DFT results

Within hybrid DFT (HSE06), a neutral Cl interstitial in BaZnCl₄ (Pbcn) (24-atom cell) is found to have a calculated widest gap near the Fermi level of 3.548 eV, a calculated gap between filled and empty levels of 2.118 eV, a net spin moment of the cell of 1 μB and a largest spin moment on one atom of 0.593 μB. Sr₂P₂O₇ (C2/m) was studied in hybrid DFT (HSE06), where its calculated widest gap near the Fermi level equals 6.728 eV and its calculated gap between filled and empty levels equals 6.728 eV. A Se substitutional on O (next to 4 Sc) in ScO₂ (C2/m) (1 in 16) was studied in GW (G₀W₀@r2SCAN), where its calculated widest gap near the Fermi level equals 4.864 eV and its calculated gap between filled and empty levels equals 4.864 eV. Te substituting for Cl (site 1 of 3) in WCl4 (C2/m) (1 in 24) was studied in PBE0-1/3 (remark: doubtful), where its calculated widest gap near the Fermi level equals 2.202 eV. A Ti substitutional on In (next to 3 As and 1 P) in In₄Ga₃P₃As₄ (Cm) (1 in 12) was studied in hybrid DFT (HSE06) (remark: doubtful), where its calculated widest gap near the Fermi level equals 0.754 eV and its largest spin moment on one atom equals 0.866 μB. Within r2SCAN0, a neutral Hg vacancy (site 1 of 4) in BeHg₂Te₃ (P3m1) (36-atom cell) (remark: doubtful) is found to have a calculated widest gap near the Fermi level of 0.765 eV and a net spin moment of the cell of 0.000 μB. P substituting for N in ZnGaNO (Pca21) (1 in 8) was studied in hybrid DFT (HSE06), where its calculated widest gap near the Fermi level equals 2.338 eV and its calculated gap between filled and empty levels equals 2.338 eV. Within hybrid DFT (HSE06), a Re substitutional on Cd in wurtzite CdSe (P6₃mc) (1 in 18) is found to have a calculated widest gap near the Fermi level of 1.012 eV and a calculated gap between filled and empty levels of 0.000 eV. As measured, undoped CdSe (hexagonal, P63mc) has a band gap of 1.7 eV. Within hybrid DFT (HSE06), a neutral Rb vacancy in ordered Cs₀.₅Rb₀.₅CaBi (P4mm) (24-atom cell) is found to have a calculated widest gap near the Fermi level of 1.069 eV, a net spin moment of the cell of 1 μB and a largest spin moment on one atom of 0.391 μB. Within RS-DDH, S substituting for P in CuAl3P2Se2 (P-4m2) (1 in 8) is found to have a calculated widest gap near the Fermi level of 1.334 eV and a calculated gap between filled and empty levels of 0.000 eV. Within MS0, a Ni substitutional on Fe in RbFeS₂ (Immm) (1 in 8) is found to have a calculated widest gap near the Fermi level of 0.900 eV and a calculated gap between filled and empty levels of 0.900 eV. Within hybrid DFT (HSE06), Cu2CdGeS3Te (Cm) is found to have a calculated widest gap near the Fermi level of 1.210 eV and a calculated gap between filled and empty levels of 1.210 eV. Within TASK, a Li substitutional on Te in alpha-TeO₂ (12.5% Li) is found to have a calculated widest gap near the Fermi level of 1.004 eV and a calculated gap between filled and empty levels of 0.000 eV. In experiments on undoped TeO2 (α, P41212), the optical gap is 3.75 eV. A neutral Al vacancy (site 1 of 2) in InGaAl2N4 (P-42c) (32-atom cell) was studied in DSH (remark: doubtful), where its calculated widest gap near the Fermi level equals 1.116 eV. Within hybrid DFT (HSE06), a neutral Rh antisite on the Zn site in ScRhZn₄ (F-43m) (24-atom cell) is found to have a calculated widest gap near the Fermi level of 0.390 eV and a calculated gap between filled and empty levels of 0.000 eV. Within hybrid DFT (HSE06), ramsdellite TiO2 (Pnma) is found to have a calculated widest gap near the Fermi level of 4.126 eV and a calculated gap between filled and empty levels of 4.126 eV. As measured, TiO2 (phase not stated) has a band gap of 3.2 eV (bulk).